First-principles data

1. Sc3Zn3C [Fd-3m]: DFT-r2SCAN ε″ (interband, 0.5 eV) 55, ε″ (interband, 0.75 eV) 41, ε″ (interband, 1 eV) 34, ε″ (interband, 1.25 eV) 25, ε″ (interband, 1.5 eV) 23, ε″ (interband, 2 eV) 16
2. Au2InMg7 [I4/mmm]: DFT-r2SCAN ε″ (interband, 3 eV) 7.9, ε″ (interband, 5 eV) 1.8
3. Au3PtZn8 [Fmmm]: DFT-r2SCAN ε″ (interband, 0.5 eV) 40, ε″ (interband, 0.75 eV) 37, ε″ (interband, 1 eV) 25, ε″ (interband, 1.25 eV) 22, ε″ (interband, 1.5 eV) 18, ε″ (interband, 2 eV) 11
4. La2Ir [P-3m1]: r2SCAN+rVV10 ε″ (interband, 3 eV) 9.8, ε″ (interband, 5 eV) 6.9
5. AuBaCaPd [R3m]: DFT-r2SCAN ε″ (interband, 3 eV) 7.3, ε″ (interband, 5 eV) 3.9
6. YNi2Te3 [P21/m]: DFT-r2SCAN ε″ (interband, 0.5 eV) 45, ε″ (interband, 0.75 eV) 31, ε″ (interband, 1 eV) 19, ε″ (interband, 1.25 eV) 9.7, ε″ (interband, 1.5 eV) 7.7, ε″ (interband, 2 eV) 6.2
7. AsBaFIr [P4/nmm]: DFT-r2SCAN ε″ (interband, 3 eV) 5.4, ε″ (interband, 5 eV) 3.9
8. RhGeSb [P21/c]: DFT-r2SCAN ε″ (interband, 3 eV) 19, ε″ (interband, 5 eV) 10
9. AlZn4Zr5 [P4/mmm]: DFT-r2SCAN ε″ (interband, 0.5 eV) 49, ε″ (interband, 0.75 eV) 31, ε″ (interband, 1 eV) 28, ε″ (interband, 1.25 eV) 27, ε″ (interband, 1.5 eV) 28, ε″ (interband, 2 eV) 26
10. Ir7Si6Y4 [Im-3m]: DFT-r2SCAN ε″ (interband, 0.5 eV) 48, ε″ (interband, 0.75 eV) 9.2, ε″ (interband, 1 eV) 3.5, ε″ (interband, 1.25 eV) 6.8, ε″ (interband, 1.5 eV) 8.6, ε″ (interband, 2 eV) 12
11. LaSbAs2 [Cm]: r2SCAN+rVV10 ε″ (interband, 3 eV) 17, ε″ (interband, 5 eV) 11
12. CaRh4Zr3 [R-3m]: DFT-r2SCAN ε″ (interband, 0.5 eV) 59, ε″ (interband, 0.75 eV) 34, ε″ (interband, 1 eV) 27, ε″ (interband, 1.25 eV) 22, ε″ (interband, 1.5 eV) 18, ε″ (interband, 2 eV) 14
13. HfRhPdAl [F-43m]: DFT-r2SCAN ε″ (interband, 0.5 eV) 48, ε″ (interband, 0.75 eV) 31, ε″ (interband, 1 eV) 35, ε″ (interband, 1.25 eV) 23, ε″ (interband, 1.5 eV) 12, ε″ (interband, 2 eV) 8.4
14. AgCa4In12 [Im-3m]: DFT-r2SCAN ε″ (interband, 3 eV) 7.9, ε″ (interband, 5 eV) 4.7
15. Pt2SbSnSr [P21/m]: DFT-r2SCAN ε″ (interband, 3 eV) 6.3, ε″ (interband, 5 eV) 6.7
16. Pd6Ag5Sb [Immm]: DFT-r2SCAN ε″ (interband, 0.5 eV) 68, ε″ (interband, 0.75 eV) 48, ε″ (interband, 1 eV) 33, ε″ (interband, 1.25 eV) 23, ε″ (interband, 1.5 eV) 20, ε″ (interband, 2 eV) 15
17. Ga4Pd8Sr [I4/mmm]: DFT-r2SCAN ε″ (interband, 3 eV) 11, ε″ (interband, 5 eV) 5.3
18. Ag4AlGa2 [P-1]: DFT-r2SCAN ε″ (interband, 0.5 eV) 104, ε″ (interband, 0.75 eV) 70, ε″ (interband, 1 eV) 49, ε″ (interband, 1.25 eV) 36, ε″ (interband, 1.5 eV) 27, ε″ (interband, 2 eV) 18
19. Au3Ca4Pt [Pmm2]: DFT-r2SCAN ε″ (interband, 0.5 eV) 24, ε″ (interband, 0.75 eV) 17, ε″ (interband, 1 eV) 21, ε″ (interband, 1.25 eV) 15, ε″ (interband, 1.5 eV) 11, ε″ (interband, 2 eV) 10
20. Cu2Si3Y3 [Cmcm]: DFT-r2SCAN ε″ (interband, 0.5 eV) 39, ε″ (interband, 0.75 eV) 33, ε″ (interband, 1 eV) 25, ε″ (interband, 1.25 eV) 21, ε″ (interband, 1.5 eV) 19, ε″ (interband, 2 eV) 16
21. Al5Hf4Ni2 [P2/m]: DFT-r2SCAN ε″ (interband, 0.5 eV) 71, ε″ (interband, 0.75 eV) 53, ε″ (interband, 1 eV) 36, ε″ (interband, 1.25 eV) 28, ε″ (interband, 1.5 eV) 27, ε″ (interband, 2 eV) 22
22. Ru2Si2Zr [I4/mmm]: DFT-r2SCAN ε″ (interband, 3 eV) 12, ε″ (interband, 5 eV) 9.6
23. MgRh3Ti2 [P4/mmm]: DFT-r2SCAN ε″ (interband, 3 eV) 21, ε″ (interband, 5 eV) 11
24. Al3Mg [P63/mmc]: DFT-r2SCAN ε″ (interband, 0.5 eV) 170, ε″ (interband, 0.75 eV) 105, ε″ (interband, 1 eV) 103, ε″ (interband, 1.25 eV) 74, ε″ (interband, 1.5 eV) 59, ε″ (interband, 2 eV) 22